Compound; Symmetry; Case; Functional; Lowest optical phonon at the zone centre (negative if imaginary) [cm⁻¹]
AlZnCu₄; C2/m; -1.5% biaxial strain in the (100) plane; DFT (PBEsol); 129.5